DFT results

## neutral loss of CF$_3$ on electron ionization of gaseous SnH(CF$_3$) (products: SnH⁺ + CF$_3$ + 2 e⁻)
r²SCAN-D4//ωB97X-D3(BJ) results
remark: not checked against measurements
thermochemical reaction threshold ΔE(0 K): 9.63 eV

## the gas-phase dissociative electron attachment e⁻ + VS2 → VS⁻ + S
CCSD(T)//ωB97X-D3(BJ) results
remark: not checked against measurements; some of this molecule's thresholds have a large triples correction; spin-contaminated; a ground state's spin is unsure
thermochemical reaction threshold ΔE(0 K): 3.06 eV

## the gas-phase dissociative ionization e⁻ + CHFI → CFI⁺ + H + 2 e⁻
r²SCAN-D4//ωB97X-D3(BJ) results
remark: not checked against measurements
thermochemical reaction threshold ΔE(0 K): 12.56 eV

## the gas-phase dissociative electron attachment e⁻ + VBr3 → VBr2⁻ + Br
ωB97M-V//ωB97X-D3(BJ) results
remark: not checked against measurements
thermochemical reaction threshold ΔE(0 K): 0.86 eV

## gas-phase ion-pair formation e⁻ + InCl2(dmp) → InCl2⁻ + dmp⁺ (rearranged) + e⁻, dmp: 3-dimethylaminopropyl
B2GP-PLYP-D3(BJ)//ωB97X-D3(BJ) results
remark: not checked against measurements
thermochemical reaction threshold ΔE(0 K): 5.17 eV

## gas-phase dissociative electron attachment e⁻ + Hf(NEtMe) → Hf + NEtMe⁻
ωB97M-V//ωB97X-D3(BJ) results
remark: not checked against measurements; an atom's spin-orbit lowering may be too small
thermochemical reaction threshold ΔE(0 K): 3.26 eV

## loss of I⁻ from AlFI on gas-phase electron attachment to leave neutral AlF
B2GP-PLYP-D3(BJ)//ωB97X-D3(BJ) results
remark: not checked against measurements
thermochemical reaction threshold ΔE(0 K): -1.41 eV

## gas-phase dissociative electron attachment e⁻ + TeMe(SH) → TeMe + SH⁻
PBE0-D3(BJ)//ωB97X-D3(BJ) results
remark: not checked against measurements
thermochemical reaction threshold ΔE(0 K): 0.06 eV

## gas-phase dissociative electron attachment e⁻ + OSiMe3 → SiMe3 + O⁻, parent molecule: trimethylsiloxyl radical
ωB97M-V//ωB97X-D3(BJ) results
remark: not checked against measurements
thermochemical reaction threshold ΔE(0 K): 3.59 eV

## electron-impact cracking of IrCl3(NH2) gas to IrCl3⁺ + NH2 + 2e⁻
CCSD(T)//ωB97X-D3(BJ) results
remark: not checked against measurements; a ground state's spin is unsure
thermochemical reaction threshold ΔE(0 K): 12.08 eV

## dissociative electron ionisation of an isolated ZnHBr molecule into ZnH⁺, atomic bromine and 2 outgoing electrons
B2GP-PLYP-D3(BJ)//ωB97X-D3(BJ) results
remark: not checked against measurements
thermochemical reaction threshold ΔE(0 K): 11.90 eV

## gas-phase dissociative ionization e⁻ + Hacnac → CH3NHC(CH3)CHCO⁺ + CH3 + 2 e⁻, parent molecule: 4-methylamino-3-penten-2-one
CCSD(T)//ωB97X-D3(BJ) results
thermochemical reaction threshold ΔE(0 K): 9.13 eV

## the gas-phase dissociative electron attachment e⁻ + Mo(O)Et → MoO + C2H5⁻
B2GP-PLYP-D3(BJ)//ωB97X-D3(BJ) results
remark: not checked against measurements
thermochemical reaction threshold ΔE(0 K): 3.08 eV

## the gas-phase dissociative electron attachment e⁻ + CH2ClCH2Cl → CH2Cl⁻ + CH2Cl, parent molecule: 1,2-dichloroethane
ωB97M-V//ωB97X-D3(BJ) results
remark: not checked against measurements
thermochemical reaction threshold ΔE(0 K): 3.01 eV

## gas-phase DEA pathway of CF$_3$CH$_2$I with CF$_3$⁻ as the ionic fragment and CH$_2$I as the neutral fragment, parent molecule: 1,1,1-trifluoro-2-iodoethane
PBE0-D3(BJ)//ωB97X-D3(BJ) results
remark: not checked against measurements
thermochemical reaction threshold ΔE(0 K): 2.42 eV

## gas-phase dissociative electron attachment e⁻ + Si(vinyl)F2 → SiF2 + C2H3⁻
B2GP-PLYP-D3(BJ)//ωB97X-D3(BJ) results
remark: not checked against measurements
thermochemical reaction threshold ΔE(0 K): 1.55 eV